Computed values

Formula, Space group, System, Method, Remark, Result
Hf2(CN2)N2, Immm, -, r²SCAN, -, net magnetic moment μ 0.00 μ_B/atom
orthorhombic lithium copper aluminum selenide LiCuAl2Se4 (101), No. 17, -, "band alignment (HSE06, as a correction to r2SCAN+rVV10)", from the mean of two faces 0.9 eV apart, lower of the HER and OER driving forces at pH 7 for the most stable facet (HSE06) 0.63 eV
orthorhombic tungsten aluminum boride W2AlB2, No. 59, -, r²SCAN, -, compression modulus 280 GPa
rhombohedral intermetallic Ti3Mo2Tc2 (01-12), No. 166, -, r²SCAN, -, E_vac − EF 3.43 eV
trigonal LaTaSiO6, No. 149, -, r²SCAN, -, V/N 12.6 Å^3/atom
SiP2O7NH3, P3, -, r2SCAN+rVV10, -, net magnetic moment μ 0.00 μ_B/atom
orthorhombic La2YMgO5Cl, No. 54, -, HSE, -, calculated Eg (direct) 4.93 eV
trigonal CoSc2SbI2, No. 156, no spin, r2SCAN+rVV10, -, mass per unit volume 5.27 g/cm3; cohesive energy (E_coh) 4.09 eV/atom
tetragonal intermetallic Ta6W5Hg2 (001), No. 139, -, r²SCAN, -, surface formation energy 0.58 J/m^2
tetragonal KCa2Y2Mg2Co6Si6, No. 139, -, r2SCAN+rVV10, -, shear elastic modulus 41 GPa; elastic modulus 98 GPa
monoclinic intermetallic Rh5Bi8, No. 12, -, r2SCAN+rVV10, -, enthalpy of formation -0.18 eV/atom
Cs5TlTa5VF36, P-1, -, r²SCAN, -, shear elastic modulus 7 GPa; elastic modulus 18 GPa
rhombohedral silver copper rhenium chloride AgCuReCl6, No. 146, -, r2SCAN+rVV10, -, maximum local magnetic moment 1.73 Bohr magnetons; magnetization 0.00 T; magnetic energy difference ΔE = E_other − EFM (lowest-energy other order) -21 meV per magnetic atom
tetragonal magnesium palladium silicide Mg3Pd4Si (110), No. 123, -, r²SCAN, -, E_vac − EF 4.16 eV
trigonal Al2Si2O7 (11-21), No. 162, -, r²SCAN, -, surface formation energy 1.48 J/m^2
Ru4SnGe2Si, P1, -, r²SCAN, -, compression modulus 185 GPa